Ag₂HfCl₆, Zn_{Ag} in a sheet, 1 out of 8
functional: r2SCAN
net magnetic moment of the simulation cell (spin only): 1 μB
maximum local spin moment: 0.154 μB

Ba2CoSi2O7 in C2/c, F substituting for O (site 2 of 4), 1 in 28
functional: r2SCAN
net magnetic moment of the simulation cell (spin only): 11 μB
maximum local spin moment: 2.554 μB

GaSF, Vac_{Ga}⁰ in a sheet, 48-site supercell
functional: WC
net magnetic moment of the simulation cell (spin only): 3 μB
maximum local spin moment: 0.475 μB

monoclinic MgZn₇SSe₇ in Cm, No. 8, Vac_{Zn}⁰ (site 4 of 5), 32-site supercell
functional: HLE17
remark: doubtful
net magnetic moment of the simulation cell (spin only): 1.985 μB

hexagonal LiNbO₂ in P6₃/mmc, No. 194, Co_{Nb}, 5.56% Co-doped
functional: r2SCAN
net magnetic moment of the simulation cell (spin only): 4 μB
maximum local spin moment: 2.485 μB

CaTlBr₃, Na_{Ca} in a sheet, 1 out of 6
functional: PBEsol
net magnetic moment of the simulation cell (spin only): 1 μB
maximum local spin moment: 0.235 μB

beta-InSe in P63/mmc, Fe substituting for In, 1 in 16
functional: rVV10
remark: doubtful: the moment doesn't fit the electron count, so bands are partly filled on this k-mesh
net magnetic moment of the simulation cell (spin only): 4.775 μB
maximum local spin moment: 3.373 μB

D022 VPd₃ in I4/mmm, No. 139, Ti_{V}, 1 out of 8
functional: r2SCAN+D3(BJ)-ATM
remark: doubtful
net magnetic moment of the simulation cell (spin only): 8.256 μB

trigonal RuAgF₆ in P3̄1c, No. 163, O_{F}, 2.78% O-doped
functional: r2SCAN
net magnetic moment of the simulation cell (spin only): 17 μB
maximum local spin moment: 1.801 μB

τ-MnAl in P4/mmm, Fe substituting for Mn, 1 in 16
functional: r2SCAN+rVV10
remark: doubtful: the k-mesh, or the interpolation on it, may be too coarse
net magnetic moment of the simulation cell (spin only): 42.46 μB

Ba2PbB6O12 in R-3, Rb substituting for Ba, 1 in 4
functional: r2SCAN+rVV10
net magnetic moment of the simulation cell (spin only): 1 μB
maximum local spin moment: 0.220 μB

tetragonal YIn₆GaN₈ in P4̄2m, No. 111, Hg_{In} (site 3 of 3), 1 out of 12
functional: PBEsol
net magnetic moment of the simulation cell (spin only): 1 μB
maximum local spin moment: 0.149 μB

pseudolyonsite (Cu₃V₂O₈), Li_{Cu} (site 2 of 2), 1 out of 6
functional: BLYP
remark: not the ground state
net magnetic moment of the simulation cell (spin only): 4 μB
maximum local spin moment: 0.533 μB

CuSO₄, N_{O} (1-fold site) in a sheet, 1 out of 16
functional: PBEsol+D3(BJ)
remark: not the ground state
net magnetic moment of the simulation cell (spin only): 3 μB
maximum local spin moment: 0.505 μB

rhombohedral Hf₄O in R3̄, No. 148, Vac_{Hf}⁰ (14-fold site), 30-site supercell
functional: r2SCAN+D3(BJ)-ATM
remark: doubtful: the moment doesn't fit the electron count, so bands are partly filled on this k-mesh
net magnetic moment of the simulation cell (spin only): 0.913 μB
maximum local spin moment: 0.102 μB

wolframite-type MgMoO₄, Ag_{Mo}, 1 out of 4
functional: r2SCAN
net magnetic moment of the simulation cell (spin only): 1 μB
maximum local spin moment: 0.413 μB